Computed values

At the PBEsol level, migration of the Ga(W)–V(W) pair in W (Im3̄m, cubic) (path: the lowest for long-range travel) (remark: this method missed its lab check) shows a migration volume (positive if pressure raises the barrier) of 0.1 Å3, a strain derivative of the migration barrier for biaxial strain in the (110) plane (tensile positive), minimum over orientations of -70 meV/%, a biaxial strain sensitivity of the activation energy for migration, (110) plane, tension positive, signed maximum over orientations of 50 meV/%, a smallest signed change in migration barrier per unit tensile strain over all orientations, uniaxial stress along [100] of -15 meV/% and a largest (most positive) strain coefficient of the migration energy among orientations, under uniaxial tension along [100] of 6 meV/%. According to r2SCAN+rVV10, O₃ on the α-cristobalite SiO₂(101) facet with 4.9 NH₂ moieties per nm² (molecular adsorption, coverage 0.61 nm⁻²) (remark: the surface is metastable, as it has a lower form; at best metastable, as a reacted form is lower in r2SCAN+rVV10) has a net Bader charge of the adsorbate of -0.18 e and a shift in the local vacuum level above the surface upon adsorption of 0.25 eV.